At the TASK level, N on O's site with added H near the interface of amorphous Al2O3 on ZnO(11-20) (distance from interface 1 into the ZnO: 2.3 Å) (remark: one site in one model; one charge is only metastable; the passivant doesn't stay bonded at the defect; an unsure charge correction; the same calculation in HSE06 missed its lab check) shows a thermodynamic charge transition level ε(+4/+3) referenced to the ZnO valence band maximum of -0.38 eV.